According to HSE, dimolybdenum carbide (space group #162) has a density of states within about 0.4 eV of the Fermi level of 0.542 states/eV per atom. According to rVV10, a neutral Ta_i center in Hf2Ta2Se7Te (space group #6) (24-atom cell) has a density of states within about 0.4 eV of the Fermi level of 0.401 states/eV per atom. According to DFT-LDA, Mg3PdAl3Ge2 (space group P-62m) has a density of states within about 0.4 eV of the Fermi level of 0.247 states/eV per atom. At the HSE level, Zr2Ti3RuN6 (space group #12) shows a density of states within about 0.4 eV of the Fermi level of 0.284 states/eV per atom.